Calculated properties

compound  space group  case  method  remark  result
Nb6Mn7  R-3m  (10-11) surface, 4.1 Å film  PBEsol+DMFT  -  highest long-lived on-site d-electron moment in the paramagnetic (PM) phase 1.629 μ_B; max. instantaneous d moment 2.538 μ_B; quasiparticle mass enhancement 1.866
Ti2GaC MAX phase  -  Br-on-C substitution, substituted fraction x = 1/8  r²SCAN  -  DOS within ~0.4 eV of EF 0.425 states/eV per atom
CrMn3S6  R-3  Ti-on-Mn substitution (site 2 of 2), substituted fraction x = 1/9  r²SCAN  -  lattice parameter along the a axis 6.076 Å; lattice parameter c 16.70 Å; average distance from the dopant site to its 6 nearest neighbors 2.435 Å; change in average atomic volume 0.990 %
MgAuZn2  I-4m2  (100) slab, 10.1-Å-thick slab  r2SCAN+SOC  doubtful  workfunction 4.17 eV
Hf6MoAl  I4/mmm  (100) slab, 9.0-Å-thick slab  HSE  -  DOS within ~0.2 eV of EF 0.722 states/eV per atom
TiMnRhGe  F-43m  (110) surface, 12.6 Å film  rev-vdW-DF2  -  total magnetic moment per atom 0.20 μB per atom
Cd3ZnTe4  Cm  -  LDA  doubtful: it includes the strain energy of another functional's geometry  ΔEf -0.35 eV per atom
Pb4Cd3S5Te2  Cm  -  HSE  -  ΔEf -0.51 eV per atom
Ba2La2SiGe3  Cm  -  MS-B86bl  doubtful: it includes the strain energy of another functional's geometry  mixing energy relative to BaLaSi2 and BaLaGe2 in the Cmcm structure 5.881 meV atom⁻¹
KScSe2  P-3m1  (11-20) slab, 13.7-Å-thick slab  LAK  -  EA 2.75 eV
SnSi7  P21/m  Al-on-Sn substitution, substituted fraction x = 1/8  r²SCAN  -  DOS within ~0.4 eV of EF 0.117 states/eV per atom
Tl2PtCl6  Fm-3m  (111) slab, 5.6-Å-thick slab  GGA-PBEsol  -  calculated band gap Eg 1.72 eV